Calculated properties

When trigonal Pt3VSe6Te2 in P-3m1 is calculated with r2SCAN+rVV10, the lattice constant a is 3.785 Å and the lattice constant c is 21.21 Å.